{"formula": "W₃MoS₇Se", "sg": "#6", "case": "neutral Seᵢ, 24-atom supercell, elemental reference states", "xc": "MACE-MPA-0 (machine-learned potential)", "remark": "doubtful: it includes the strain energy of another functional's geometry", "E_f [eV]": 2.56}
{"formula": "Mg₄YCu₂", "sg": "#166", "case": "neutral Y_Mg (4-fold site), 28-atom supercell, elemental reference states", "xc": "r2SCAN+SOC", "remark": "doubtful: it includes the strain energy of another functional's geometry", "E_f [eV]": 0.60}
{"formula": "Ir₄Pt₅", "sg": "#139", "case": "neutral V_Pt (next to 6 Ir and 6 Pt), Ir-rich environment, 27 atoms per supercell", "xc": "rev-vdW-DF2", "remark": "doubtful: it includes the strain energy of another functional's geometry", "E_f [eV]": 1.18}
{"formula": "MgCd₂SnO₄", "sg": "#38", "case": "neutral Mgᵢ, 32-atom supercell, elemental reference states", "xc": "MS1", "remark": "doubtful: it includes the strain energy of another functional's geometry", "E_f [eV]": -0.46}
{"formula": "Ga₈Te₃Se₅", "sg": "#6", "case": "neutral Cuᵢ, 32-atom supercell, elemental reference states", "xc": "rVV10", "remark": "doubtful", "E_f [eV]": 1.40}
{"formula": "In₃Ga₂P₄As", "sg": "#8", "case": "neutral In_Ga (site 1 of 2), 30-atom supercell, elemental reference states", "xc": "PET-MAD-S 1.6+D3(BJ) (machine-learned potential)", "E_f [eV]": 0.25}
{"formula": "Ti3Ta2Al2C3", "sg": "R3m", "case": "neutral Ti vacancy (site 2 of 3), 40-atom cell, from the pure elements", "xc": "r²SCAN", "E_f [eV]": 4.95}
{"formula": "BaSr₂Ti₃O₉", "sg": "#123", "case": "neutral V_O (site 4 of 4), 30-atom supercell, elemental reference states", "xc": "MACE-MPA-0+D3(BJ) (machine-learned potential)", "remark": "doubtful: the cell's symmetry or starting geometry may have kept it from a lower structure", "E_f [eV]": 5.33}
{"formula": "CsZnInCl₆", "sg": "#149", "case": "neutral V_Cl, 27-atom supercell, elemental reference states", "xc": "GGA-PBEsol", "E_f [eV]": 2.74}
{"formula": "Ta₅W₂VC₈", "sg": "#8", "case": "neutral Vac_Ta (site 1 of 5), 48-atom supercell, elemental reference states", "xc": "r2SCAN+SOC", "E_f [eV]": 3.64}
{"formula": "CsCuS", "sg": "#63", "case": "neutral S_Cu, 36-atom supercell, elemental reference states", "xc": "GGA-PBEsol", "remark": "doubtful", "E_f [eV]": 0.49}
{"formula": "HgZn₅S₆", "sg": "#156", "case": "neutral V_Zn (site 1 of 5), 36-atom supercell, elemental reference states", "xc": "GGA-PBEsol", "E_f [eV]": 4.03}
{"formula": "Nb₁₃Au₃", "sg": "#47", "case": "neutral V_Au (site 1 of 2), Nb-rich environment, 32 atoms per supercell", "xc": "PET-MAD-S 1.6 (machine-learned potential)", "E_f [eV]": 2.65}
{"formula": "Ba₄Pd₃", "sg": "#220", "case": "neutral V_Ba, Ba-rich environment, 28 atoms per supercell", "xc": "PET-OMat-S (machine-learned potential)", "E_f [eV]": 1.57}
{"formula": "Pd6InSb", "sg": "P4/mmm", "case": "neutral In-on-Sb antisite, 32-atom cell, from the pure elements", "xc": "MACE-MPA-0 (machine-learned potential)", "E_f [eV]": -0.16}
{"formula": "RhCo₃", "sg": "#194", "case": "neutral Rh_Co, Co-rich environment, 24 atoms per supercell", "xc": "GGA-PBEsol", "E_f [eV]": 0.04}